DFT results

We ran PBEsol on the band of the Si-O stretch of O bonded to Si and Zn (one mode per cell) at the reacting site after the step O-SiMe3* + ZnEt2 → O-ZnEt* + SiMe3Et (earlier: SiMe3(NMe2) binds at O-H and loses NMe2 as HNMe2) on (101) surface of α-cristobalite SiO2 with 4.9 Q³ silanols/nm² (slab model with a cell area of 1.6 nm²) (remark: not checked against measurements; the product may have lower forms; rough, from few k-points) and found that its IIR per cell (in-plane, x + y) is 280 km/mol.